Computed values

Task: estimate the HSE06 on r2SCAN geometries result for a Ga atom (bonded to 4 O; 3.32 Å from the defect) at an O vacancy (charge +2; the missing O was bonded to 1 In, 1 Ga and 2 Zn; nearest metals Ga at 2.2 Å, In at 2.4 Å, Zn at 2.7 Å, Zn at 2.9 Å and Ga at 3.3 Å) in amorphous InGaZnO<sub>4</sub> cooled from the melt at 270 K/ps (remark: such values missed their lab check; a learned potential made the glass).
Answer: C_Q (e²qQ/h) of ⁷¹Ga 11.2 MHz